When a neutral vacancy on the Se sublattice (next to 4 Mo) in Chevrel-phase Mo6AgSe8 (30-atom cell, from the pure elements) is calculated with PET-MAD-S 1.6 (machine-learned potential), the formation energy is 1.98 eV.
We ran HSE06 on a neutral Cs vacancy in CsRbMg2Sb2 in P4mm (24-atom cell, from the pure elements) (remark: doubtful: it includes the strain energy of another functional's geometry) and found that its formation energy is 2.05 eV.
When the (101) surface of Ca4AuZn in P4/mmm (10.5 Å film) is calculated with HSE06, the theoretical band gap is 0.00 eV.
We ran LDA on the (110) surface of scandium orthoniobate in C2/m (11.1 Å film) (remark: doubtful: it includes the strain energy of another functional's geometry) and found that its surface energy is 0.87 J/m2.
When the (110) surface of Mg2Y3In in P4/mmm (10.6 Å film) is calculated with AM05 (remark: doubtful: it includes the strain energy of another functional's geometry), the surface energy is 1.14 J/m2.
We ran LDA on Ge at the Si position in ordered Cd0.5Zn1.5SiO4 in Imm2 (1 in 4) and found that its theoretical widest gap near the Fermi level is 1.331 eV and its theoretical gap between filled and empty levels is 1.331 eV.
We ran HSE06 on the (100) surface of V8Mo in I4/mmm (8.9 Å film) and found that its work function is 3.64 eV.
When a neutral Tl vacancy in RbTlS5 in Cm (28-atom cell) is calculated with HSE06, the mean outward shift of the defect site's first shell of neighbours is 0.013 Å and the largest shift of a host atom is 0.491 Å.
When As at the N position in MgZr3N in Pm-3m (1 in 8) is calculated with r2SCAN, the density of states within about 0.4 eV of the Fermi level is 0.580 states/eV per atom.
We ran LDA on the (100) surface of Bi2Te2Se in P21/m (12.3 Å film) and found that its theoretical band gap is 0.31 eV. In the lab, bulk Bi2Te2Se (R-3m) shows a band gap of 0.3 eV.
We ran HSE06 on Mg6TiO8 in Fm-3m and found that its theoretical widest gap near the Fermi level is 5.457 eV and its theoretical gap between filled and empty levels is 5.457 eV.
When the (100) surface of rubidium difluoroiodate in Pca21 (8.4 Å film) is calculated with r2SCAN+rVV10, the ionization energy is 6.62 eV.
When Cl at the S position in Li2CuAsS4 in I-42m (1 in 20) is calculated with HSE06, the theoretical widest gap near the Fermi level is 0.925 eV, the theoretical gap between filled and empty levels is 0.925 eV, the net spin moment of the cell is 1 μB and the largest spin moment on one atom is 0.189 μB.
We ran LDA on the (010) surface of Pb3SnSe4 in C2/m (4.3 Å film) and found that its electron affinity is 3.63 eV.
We ran HSE06 on the (0001) surface of TaCo3 in P63/mmc (6.2 Å film) and found that its work function is 4.79 eV.
We ran r2SCAN+SOC on CaZrIr2Al in I-4m2 (remark: doubtful: it includes the strain energy of another functional's geometry) and found that its formation energy is -0.80 eV/atom.
We ran PBEsol on SrPdAuSn2 in P4/nmm and found that its density of states within about 0.2 eV of the Fermi level is 0.425 states/eV per atom.
When the (110) surface of antifluorite Mg2Ge in Fm-3m (13.5 Å film) is calculated with HISS (remark: doubtful: it includes the strain energy of another functional's geometry), the surface energy is 0.86 J/m2.
When Al at the Ga position (site 1 of 3) in Ca4MgGa3 in P4/mmm (1 in 12) is calculated with PBEsol, the substitution energy is 0.52 eV.
We ran r2SCAN+rVV10 on the (101) surface of CaGe3 in I4/mmm (12.6 Å film) and found that its work function is 4.22 eV.
We ran r2SCAN on a neutral vacancy on the Pt sublattice in ScRhPt2 in P4/mmm (32-atom cell) and found that its density of states within about 0.4 eV of the Fermi level is 0.776 states/eV per atom.
When Ir7Co in Fm-3m is calculated with r2SCAN, the lattice constant a is 7.641 Å.
When the (001) surface of Ba2Rh in P42/mnm (11.4 Å film) is calculated with MACE-MPA-0 (machine-learned potential), the surface energy is 0.42 J/m2.
We ran HSE06 on the (10-10) surface of Mg6La2Ge3 in P-62m (14.2 Å film) and found that its theoretical band gap is 0.00 eV.